We ran DFT-PBEsol on Ru replacing Ga in MnGa$_4$ [R$\bar{3}$m] (1 of 24 replaced) and found that its mean density of states in a window of roughly ±0.4 eV centred on E$_F$ is 0.415 states/eV per atom, its spin polarization P close to the Fermi level is 9.95 %, its total magnetic moment per cell is 1.389 Bohr magnetons and its largest atomic spin magnetic moment is 1.000 Bohr magnetons.
When Pr$_2$S$_2$Te [I4/mmm] is calculated with DFT-r2SCAN, the magnetization M is 0.8 μB/atom.
When a (100)-oriented surface of NiBiTe [Pmn2$_1$] (d$_{slab}$ = 11.9 Å) is calculated with DFT-HSE06, the calculated band-gap energy is 0.0 eV.
We ran HSEsol on the (001) surface of CaIrIn4 [Pmma] (7.4 Å film) and found that its mean density of states in a window of roughly ±0.2 eV centred on E$_F$ is 0.809 states/eV per atom.
We ran sX-LDA on Ti$_2$C [P$\bar{3}$m1] and found that its mean density of states in a window of roughly ±0.2 eV centred on E$_F$ is 0.611 states/eV per atom and its average Fermi velocity is 3.191 10⁵ m/s.
When Pb replacing W (11-fold site) in WAl$_4$ [P1] (1 of 6 replaced) is calculated with DFT-PBEsol, the substitution energy is 3.1 eV.
When VZnGa2 [I-4m2] is calculated with DFT-PBEsol, the bulk modulus is 129 GPa.
We ran DFT-PBEsol on Cs$_6$K$_4$CuAgSb$_4$ [P2/m] (remark: doubtful) and found that its direction-averaged hole mass m$_h$ (harmonic mean) is 1.220 m0.